Simulation summary

## CoFe (Cmmm), -0.5% uniaxial strain along [001]
PBEsol results
largest Fe–ligand distance in the first coordination shell: 2.427 angstrom
strain averaged over the two transverse directions: 0.168 %

## olivine lithium ferrophosphate, +0.8% biaxial strain in the (100) plane
PBE results
remark: not the ground state
largest Fe–ligand distance in the first coordination shell: 2.281 angstrom
out-of-plane strain normal to (100): -0.725 %

## Ni3Fe (C2/m), +0.5% biaxial strain in the (001) plane
PBE results
largest Fe–ligand distance in the first coordination shell: 2.520 angstrom
out-of-plane strain normal to (001): -0.490 %

## FeSn2 (Fmmm), +2% uniaxial strain along [001]
PBEsol results
largest Fe–ligand distance in the first coordination shell: 2.782 angstrom
strain averaged over the two transverse directions: -0.340 %